La3GaTe2 (space group Fddd), (103) surface by DFT (r2SCAN) → surface energy 0.55 J/m2
Y7BeIn8Te16(001) surface (space group C2, No. 5) by DFT (r2SCAN) → surface energy 0.15 J/m2
TiCoNi2(111) surface (space group P4/mmm, No. 123) by DFT (r2SCAN) → surface energy 2.46 J/m2
MnFe4SiB2 (space group I4/mcm), (111) surface by DFT (r2SCAN) → surface energy 2.46 J/m2
YAgSn(10-12) surface (space group P63mc, No. 186) by r2SCAN+rVV10 → surface energy 1.31 J/m2
alpha-WC(10-11) surface by DFT-PBEsol → surface energy 4.22 J/m2 [expt.: WC (P-6m2): mean surface energy 2.8 J/m²]
Pt2GaSi2(20-21) surface (space group P63/mmc, No. 194) by DFT (r2SCAN) → surface energy 1.26 J/m2
Zr2O(0001) surface (space group P312, No. 149) by DFT-PBEsol → surface energy 1.73 J/m2
scheelite-type ScVO4 (space group I41/a), (114) surface by DFT (r2SCAN) → surface energy 0.93 J/m2
Ga3SbTe3(11-3) surface (space group Cm, No. 8) by r2SCAN+rVV10 → surface energy 0.54 J/m2
ZrTiInN(01-11) surface (space group P-3m1, No. 164) by DFT (r2SCAN) → surface energy 1.54 J/m2
L12 ScAl3(100) surface (space group Pm-3m, No. 221) by DFT (r2SCAN) → surface energy 1.44 J/m2
SrMg9Ag3(011) surface (space group C2/m, No. 12) by DFT (r2SCAN) → surface energy 0.81 J/m2
LaRuSn2 (space group Cmcm), (170) surface by DFT (r2SCAN) → surface energy 0.90 J/m2
Nb12InSn3(012) surface (space group Pmmm, No. 47) by DFT-PBEsol → surface energy 2.22 J/m2
SrLa4Si3O13(10-10) surface (space group P-3, No. 147) by DFT (r2SCAN) → surface energy 1.43 J/m2
Y3Pt5(10-10) surface (space group P-62m, No. 189) by DFT (r2SCAN) → surface energy 1.56 J/m2
Fe4Co(120) surface (space group I4/m, No. 87) by DFT (r2SCAN) → surface energy 2.72 J/m2
Zr4CuP(101) surface (space group P4/mcc, No. 124) by DFT (r2SCAN) → surface energy 1.78 J/m2
ScFe2SiC(102) surface (space group Cmcm, No. 63) by DFT (r2SCAN) → surface energy 1.90 J/m2
ScTaC2 (space group R-3m), (10-14) surface by DFT (r2SCAN) → surface energy 1.62 J/m2
NbGaSi(111) surface (space group Cmcm, No. 63) by DFT (r2SCAN) → surface energy 1.77 J/m2
V2SiC(10-11) surface (space group P63/mmc, No. 194) by DFT (r2SCAN) → surface energy 2.31 J/m2
rock salt RbBr(311) surface (space group Fm-3m, No. 225) by DFT (r2SCAN) → surface energy 0.23 J/m2